First-principles data

HSE06 gives a (130) slab of monoclinic GeO<sub>5</sub>SnSr in C2/c, #15 (outermost layer 2 O, subsurface O, from the bulk band edges) an IP of 8.2 eV.
HSE06 predicts that the (100) surface of TiMnIrGe in F-43m (ending in half a plane of MnIr over TiGe, from the bulk band edges) has an IP of 3.7 eV.
HSE06 predicts that a (131) slab of orthorhombic Ag<sub>2</sub>F<sub>2</sub>O<sub>6</sub>Se<sub>2</sub>Zr in Cmce, #64 (outermost layer F, subsurface SeO<sub>2</sub>, from the bulk band edges) has an IP of 7.1 eV.
HSE06 predicts that a (010) slab of monoclinic CdMg<sub>2</sub>Te<sub>3</sub> in Cc, #9 (outermost layer MgCdTe<sub>2</sub>, subsurface Mg<sub>2</sub>Te<sub>2</sub>, from the bulk band edges) has an IP of 6.2 eV.
HSE06 predicts that the (11-20) surface of Ni2GaSbO6 in R3 (ending in O over O, O and Ni2GaSb, from the bulk band edges) has an IP of 8.4 eV.
r2SCAN+rVV10 predicts that a (010) slab of orthorhombic C<sub>2</sub>H<sub>7</sub>N<sub>4</sub>NaO<sub>2</sub> in Pnma, #62 (outermost layer 2 H, subsurface O and H, from the bulk band edges) has an IP of 5.9 eV.
r2SCAN+rVV10 gives a (101) slab of monoclinic As<sub>3</sub>Ga<sub>2</sub>In in Cc, #9 (outermost layer As, subsurface InGa<sub>2</sub>As, from the bulk band edges) an IP of 5.1 eV.
HSE06 predicts that a (102) slab of orthorhombic O<sub>2</sub>SrZn in Pnma, #62 (outermost layer O, subsurface ZnO, Zn and O, from the bulk band edges) has an IP of 6.3 eV.
HSE06 predicts that a (100) slab of spinel CdO<sub>4</sub>Rh<sub>2</sub> (outermost layer half a plane of Cd, subsurface 2 O, from the bulk band edges) has an IP of 5.4 eV.
r²SCAN gives a (010) slab of monoclinic Ca<sub>3</sub>La<sub>2</sub>Si<sub>4</sub> in P2<sub>1</sub>/c, #14 (outermost layer CaLa, subsurface Si, from the bulk band edges) an IP of 2.5 eV.
HSE06 gives a (10-11) slab of hexagonal RbTe<sub>2</sub>Y in P6<sub>3</sub>/mmc, #194 (outermost layer half a plane of Y, subsurface Rb, from the bulk band edges) an IP of 4.0 eV.
r2SCAN+rVV10 gives a (001) slab of orthorhombic ITl in Cmcm, #63 (outermost layer ITl, subsurface ITl, from the bulk band edges) an IP of 5.6 eV. In the lab, ITl (Cmcm) shows an ionisation energy of 5.6 eV (photoelectric emission).
HSE06 predicts that a (101) slab of tetragonal Cd<sub>2</sub>CuGaSe<sub>4</sub> in I-42m, #121 (outermost layer half a plane of Cu, subsurface Se, from the bulk band edges) has an IP of 5.8 eV.
HSE06 predicts that a (111) slab of monoclinic BaIr<sub>2</sub>Si<sub>9</sub> in C2/c, #15 (outermost layer BaSi, subsurface 4 Si, from the bulk band edges) has an IP of 3.8 eV.
r2SCAN+rVV10 gives a (102) slab of tetragonal Ag<sub>2</sub>AlInSe<sub>4</sub> in I-4, #82 (outermost layer Se, subsurface Ag<sub>2</sub>InAlSe<sub>2</sub>, from the bulk band edges) an IP of 5.9 eV.
r²SCAN predicts that a (20-1) slab of monoclinic Ca<sub>2</sub>NiO<sub>6</sub>Pt in C2/m, #12 (outermost layer half a plane of Ni, subsurface 2 O, from the bulk band edges) has an IP of 4.6 eV.